crystal, system, method, remark, result
reaction Ru(tmm)(CO)* → Ru(tmm)* + CO* on Al/Ru-terminated RuAl(110), tmm: trimethylenemethane, harmonic transition-state theory on RPBE//rev-vdW-DF2, -, "log10 of the rate constant of the forward reaction in s⁻¹ at 200 °C 9.7; log10 of the rate constant of the forward reaction in s⁻¹ at 300 °C 10.2; log10 of the rate constant of the forward reaction in s⁻¹ at 400 °C 10.6; lg(k_rev/s⁻¹) at 300 °C, site-normalised, unit coverages 7.5"
the reaction CH3CH(CH2)CH3* → CH3C(CH2)CH3* + H* on Al-terminated D023-ZrAl3(110), -, harmonic transition-state theory on RPBE//rev-vdW-DF2, -, "log10 of the rate constant of the forward reaction in s⁻¹ at 200 °C 1.6; log10 of the rate constant of the forward reaction in s⁻¹ at 300 °C 3.5; log10 of the rate constant of the forward reaction in s⁻¹ at 400 °C 4.9; lg(k_rev/s⁻¹) at 300 °C, site-normalised, unit coverages 6.2"
reaction Al(EtCp)I* → Al(EtCp)* + I* on Al-terminated NiAl(100), -, harmonic transition-state theory on RPBE//rev-vdW-DF2, "an adsorbate's ring lies on the surface, and has nearly left its metal; close to its periodic image, so may depend on the cell's size", "log10 of the rate constant of the forward reaction in s⁻¹ at 200 °C 10.9; log10 of the rate constant of the forward reaction in s⁻¹ at 300 °C 11.3; log10 of the rate constant of the forward reaction in s⁻¹ at 400 °C 11.5; lg(k_rev/s⁻¹) at 300 °C, site-normalised, unit coverages 7.9"
AlI₂* → AlI* + I* on Al/Cu-terminated η2-CuAl(001) (axes b < c < a), -, harmonic transition-state theory on r2SCAN+rVV10//rev-vdW-DF2, the same calculation in rev-vdW-DF2 missed its lab check on barriers, "log10 of the rate constant of the forward reaction in s⁻¹ at 200 °C 8.7; log10 of the rate constant of the forward reaction in s⁻¹ at 300 °C 9.4; log10 of the rate constant of the forward reaction in s⁻¹ at 400 °C 9.9; lg(k_rev/s⁻¹) at 300 °C, site-normalised, unit coverages 9.5"
the reaction MoOCl4* → MoCl4* + O* on Mo/Si-terminated tetragonal MoSi2(110), -, harmonic transition-state theory on rev-vdW-DF2, this method missed its lab check on barriers; it probably has a faster way to split, "log10 of the rate constant of the forward reaction in s⁻¹ at 200 °C 5.3; log10 of the rate constant of the forward reaction in s⁻¹ at 300 °C 6.6; log10 of the rate constant of the forward reaction in s⁻¹ at 400 °C 7.6; lg(k_rev/s⁻¹) at 300 °C, site-normalised, unit coverages -0.4; log10 γ at 300 °C, γ = reaction probability per gas-surface collision 0.0"
HCOOH* → HCOO* + H* on Rh(111) precovered with 1.3 hfac nm⁻², "1.57 nm² cell, hfac: hexafluoroacetylacetonate", harmonic transition-state theory on rev-vdW-DF2, this method missed its lab check on clean surfaces' barriers, "log10 of the rate constant of the forward reaction in s⁻¹ at 200 °C 9.9; log10 of the rate constant of the forward reaction in s⁻¹ at 300 °C 10.5; log10 of the rate constant of the forward reaction in s⁻¹ at 400 °C 10.9; lg(k_rev/s⁻¹) at 300 °C, site-normalised, unit coverages 5.1"
reaction SiH3CH3* → SiH2CH3* + H* on Si-terminated CoSi2(111) precovered with 2.7 Me-amd per nm², "1.49 nm² cell, Me-amd: N,N'-dimethylacetamidinate", harmonic transition-state theory on optB88-vdW//rev-vdW-DF2, "the same calculation in rev-vdW-DF2 missed its lab check on clean surfaces' barriers; the layer rearranges into a lower form than its reference; the layer has a lower arrangement that the search missed; counts from the reactant's rearranged layer; the top may be too high, as its layer is in a higher form than the reactant's", log10 of the rate constant of the forward reaction in s⁻¹ at 200 °C -0.8; log10 of the rate constant of the forward reaction in s⁻¹ at 300 °C 1.2; log10 of the rate constant of the forward reaction in s⁻¹ at 400 °C 2.6
elementary step BHOC(CH₃)(CHC(CH₃)(O))* → BOC(CH₃)(CHC(CH₃)(O))* + H* over the Pt(111) slab, -, harmonic transition-state theory on r2SCAN+rVV10//rev-vdW-DF2, the same calculation in rev-vdW-DF2 missed its lab check on barriers; the saddle has no imaginary mode on a rigid slab, "log10 of the rate constant of the forward reaction in s⁻¹ at 200 °C 12.6; log10 of the rate constant of the forward reaction in s⁻¹ at 300 °C 12.6; log10 of the rate constant of the forward reaction in s⁻¹ at 400 °C 12.6; lg(k_rev/s⁻¹) at 300 °C, site-normalised, unit coverages 4.9"